DFT results

At the ωB97M(2)//PBE0-D3(BJ) level, the gas-phase reaction SiF4(OMe2) → SiF4 + Me2O (remark: not checked against measurements; a ligand is only loosely held) shows a ΔH_diss(298 K) of the bond of 19.3 kJ mol⁻¹.

At the RPBE on r²SCAN geometries level, a Zn_i center in orthorhombic titanium disilicide (space group Fddd, #70) (remark: not checked against measurements) shows a solution energy of Zn relative to bulk Zn of 2.84 eV.

According to DFT (r2SCAN), the N_i-O_i associate in 4H-silicon carbide (space group P63mc, #186) (4H polytype, charge -1, Cs symmetry, local vibrational mode: the 3rd highest of 5) (remark: may lie within the host's longitudinal optical band) has a harmonic wavenumber ν̃ of 1013 1/cm, a harmonic vibrational frequency with the defect's ¹⁴N replaced by ¹⁵N of 1008 1/cm, a ¹⁸O-labelled mode wavenumber in the harmonic approximation (label replacing the ¹⁶O of the defect) of 993 1/cm and an ω_harm (one ¹²C → ¹³C, 1.42 Å from defect N) of 999 1/cm.

According to transition-state theory on rev-vdW-DF2//r²SCAN+rVV10, the reaction [C11H19O2]* + MoO2Cl2 → Cl* + [C11H19O2]MoO2Cl at a full inhibitor layer of 2,2,6,6-tetramethyl-3,5-heptanedione (enol) (bound by Hthd + NH2* → C11H19O2* + NH3; 1.7 per nm²) on amorphous Si3N4 with 4.3 NH2 and 4.3 NH per 100 Å² of surface (in-plane cell area 1.16 nm², pressure of the gas 10 Pa) (remark: not checked against measurements; from a constrained structure, not a true saddle; its edge-sharing tetrahedra may be unusually reactive; one patch of a glass that a learned potential made; the slab has a lower form; with estimated vibrations) has a log10(k/s⁻¹) from the adsorbed state at 400 °C of -13.1.

At the RPBE//rev-vdW-DF2 level, the reaction ring-C6* → chain-C6* on Si-terminated IrSi(011) (axes b < a < c) (chain-C6: a chain of bare carbon atoms, ring-C6: a ring of bare carbon atoms) (remark: not checked against measurements) shows a reaction energy at infinite separation of the adsorbed species of -0.59 eV.

According to HSE06 at r²SCAN's lattice, Sn on Si's site next to interstitial H in diamond cubic Si (space group Fd-3m) (charge -1, C3v symmetry, local vibrational mode: the highest of 2, mainly a stretch of Si-H) (remark: rough, as the stretch pulls hard on its neighbours) has an ω_harm (64-site cell, 1 k-point) of 1363 1/cm.

At the r²SCAN with HSE06 band edges level, a Si_Ti center in anatase titania (under the most favourable growth conditions for the dopant, Δμ_Si = -1.08 eV and Δμ_Ti = -2.02 eV relative to the elemental phases) (remark: not checked against measurements) shows a formation energy (charge +3, Fermi level at VBM) of -1.48 eV, a formation energy (charge +1, Fermi level at VBM) of 0.29 eV, a formation energy (charge 0, Fermi level at VBM) of 1.05 eV and a defect formation enthalpy with the Fermi energy at midgap of 1.05 eV.

At the ωB97M-V/SMD//B3LYP-D4 level, the Si-Si oxidation step for SiGe in aqueous H2O2 (cluster model: SiH2(OH)-Si(SiH3)(GeH3)2) (3 more waters included explicitly, 1 mol dm⁻³ etchant, oxidation proceeds stepwise) (remark: this method missed its lab check) shows an electronic energy change from the isolated reactants to the product complex of -546.6 kJ mol⁻¹.

According to r²SCAN ΔSCF on r²SCAN+rVV10 geometries, a surface Al atom (bonded to F and 4 O, and to N of the adsorbate; 1.7 Å below the adsorbate-free surface's top heavy atom) beside intact adsorbed pyridine on amorphous Al2O3 with 7.2 F per nm² (coverage 0.90 per nm²) (remark: its lab check passed, but had no case like this; one small patch, and a learned potential made the glass; the surface is metastable, as it has a lower form) has an Al 2p3/2 binding energy shift relative to the substrate peak of 0.34 eV, an Al 2p3/2 CLS in the initial-state approximation, relative to the substrate peak of 0.34 eV and a final-state contribution to the Al 2p3/2 core-level shift relative to the substrate peak of 0.00 eV.

At the rev-vdW-DF2//r²SCAN+rVV10 level, the reaction Ru(tmm)(CO)3 → Ru(tmm)(CO)2* + CO (Ru(tmm)(CO)3 = tricarbonyl(trimethylenemethane)ruthenium) at a full inhibitor layer of bis(dimethylamino)dimethylsilane (bound by SiMe2(NMe2)2 + H* → SiC4H12N* + C2H7N; 1.4 per nm²) on Cu2O(100) with 5.6 bridging OH per nm² (a model of copper's native oxide) (1.43 nm² cell) (remark: not checked against measurements) shows a saddle-point energy relative to the isolated reactants of 1.37 eV, an activation energy from the adsorbed state of 1.87 eV, a shift of the transition-state energy by the inhibitor, inhibited less uninhibited surface, each at its best site of 0.45 eV, an adsorbed-product state energy with respect to the isolated reactants of 1.21 eV and an overall energy change of reaction from isolated reactants to isolated products of 1.43 eV.

According to r²SCAN-D4//ωB97X-D3(BJ), the gas-phase dissociation PMe2(NCO) → PMe2 + NCO (remark: not checked against measurements) has a 0 K bond dissociation energy of 3.70 eV.

According to PBE0-D3(BJ), the gas-phase reaction Hf(NHMe)4 → Hf(NHMe)3 + NHMe has a Hf-N bond length to the leaving ligand in the reactant of 2.038 Å, a Wiberg-Mayer bond order to the leaving group (total) of 0.97, a relaxed force constant of the bond that breaks of 297 N/m, an atoms-in-molecules (AIM) charge on the leaving ligand in the reactant of -0.62 e and an unrelaxed electronic dissociation energy of 431 kJ mol⁻¹.

According to harmonic transition-state theory on rev-vdW-DF2, the reaction CH2CO* → CH2C* + O* on Ni(111) (remark: this method missed its lab check on barriers) has a decadic logarithm of the forward rate coefficient in s⁻¹ at 200 °C of 2.0, a decadic logarithm of the forward rate coefficient in s⁻¹ at 300 °C of 3.9, a decadic logarithm of the forward rate coefficient in s⁻¹ at 400 °C of 5.3, a log10 of the reverse reaction rate per site in s⁻¹ at unit coverages and 300 °C of 0.1 and a log₁₀ of the surface reaction probability per collision from the gas phase at 300 °C of -1.6.

At the DFT (r2SCAN) level, hexagonal Sn3Hf5 (space group P63/mcm, #193) (relaxed using the r2SCAN functional) shows an average Fermi velocity of 3.87 ×10⁵ m/s.

At the DFT (r2SCAN) level, the Zr vacancy on Si-terminated C49 ZrSi2(021) (without surface reconstruction) (remark: not checked against measurements; its lowest form is Si vacancy plus Si on Zr's site; a lower path may exist; a lower form of the defect may exist; another, rearranged cut of this plane is lower; this ideal face wouldn't be stable in equilibrium; an unusually large prefactor, for which the harmonic approximation is untested) shows a Vineyard attempt frequency across [100] of 26000 THz.

According to ωB97M-V//PBE0-D3(BJ), the gas-phase reaction MoBr2 → MoBr + Br has a ΔH_diss(298 K) of the bond of 311.4 kJ mol⁻¹, a Gibbs free energy change of the reaction at 298 K and 1 bar of 278 kJ mol⁻¹, a Gibbs free energy change of the reaction at 500 K and 1 bar of 255 kJ mol⁻¹ and a Gibbs free energy change of the reaction at 700 K and 1 bar of 232 kJ mol⁻¹.

According to scalar-relativistic CCSD(T), an isolated neutral Br–Ba atom pair (collision: head-on, energy: CM frame, electronic state: lowest found) (remark: not checked against measurements) has a r_min(E = 1 eV) of 2.123 Å, a r_min(E = 3 eV) of 2.037 Å, a r_min(E = 10 eV) of 1.845 Å, a r_min(E = 30 eV) of 1.584 Å, a r_min(E = 100 eV) of 1.251 Å and a r_min(E = 300 eV) of 0.953 Å.

At the r²SCAN+rVV10 level, polar orthorhombic (Pca21) Hf0.5Zr0.5O2 with Zn on 6.25% of the cation sites and compensating vacancies on 3.12% of the O sites (stress-free, one quasi-random Hf15Zr15Zn2O62 cell, uniform polarization reversal with the polar and spacer layers swapping roles) shows a transition-state cell volume normalized per cation site of 33.53 Å^3 and a computed energy band gap (at the transition state) of 4.03 eV.

According to optB88-vdW//r²SCAN+rVV10, the reaction O-H* + SiMe3(NMe2) → O-SiMe3* + HNMe2 (SiMe3(NMe2) = (dimethylamino)trimethylsilane) on hydroxylated m-HfO2(-111) (2.3 terminal OH/nm², 2.3 bridging OH/nm²) (1.31 nm² of surface per supercell) (remark: r2SCAN+rVV10 missed its lab check on barriers; the reference surface relaxed to a lower form) has a saddle-point energy relative to the isolated reactants of -0.43 eV.

At the r²SCAN+rVV10//rev-vdW-DF2 level, surface decomposition of CHNH2* to CNH2* + H* on the Si termination of tetragonal-phase MoSi2(112) (remark: the same calculation in rev-vdW-DF2 missed its lab check; the surface itself rearranges) shows a forward activation barrier from the adsorbed reactant of 1.02 eV.

At the DFT (r2SCAN) level, Ta at the coincidence interface of Mo(110) with O-terminated α-quartz SiO2(0001) (substituting on the most compressed Mo site, one solute atom per 1.19 nm², matched at 17:6 surface cells, rotated by 4.7°, SiO2 strained by -0.9% and -4.3%) (remark: not checked against measurements; an idealized interface, with no sites tried inside the SiO2; the partner has distorted) shows a segregation energy ΔE_seg from a bulk Mo substitutional site (negative if bound) of -0.37 eV.

According to r²SCAN+rVV10, one Xe atom in H-free a-SiO_xC_y with 9 at.% C (cell composition Si42C10O64) (saddle point at the diffusion bottleneck in one simulation cell, ring of 6 Si + 1 C + 5 O, center 1.78 Å from the nearest unperturbed host atom, closest contact d(Xe–O) = 2.57 Å) (remark: the glass is a bond-switching model) has a Bader topological charge of Xe of 0.09 e, a maximum atomic displacement of the glass of 0.92 Å and a distortion energy of the glass matrix of 2.59 eV.

At the HSE06 on r²SCAN geometries level, a Ga atom (bonded to 4 O; 3.66 Å from the defect) at an O vacancy (charge 0; the missing O was bonded to 2 In and 1 Ga; nearest metals Ga at 1.2 Å, In at 1.8 Å, In at 2.6 Å, Ga at 3.3 Å and Zn at 3.6 Å) in underdense amorphous InGaZnO4 of density 5.53 g/cm³ (remark: such values missed their lab check; a learned potential made the glass) shows a ⁷¹Ga NMR quadrupolar coupling parameter C_Q of 25.3 MHz.

According to hybrid DFT (HSE06), missing O atom near the interface of amorphous SiO2 with amorphous InGaZnO4 (0.7 angstroms inside the InGaZnO4 (amorphous) from interface 2) (remark: one site in one model; one charge is only metastable; the glass itself may hold the carrier; this method missed its lab check) has a +1/0 trap level above the valence band edge of amorphous InGaZnO4 of 2.96 eV.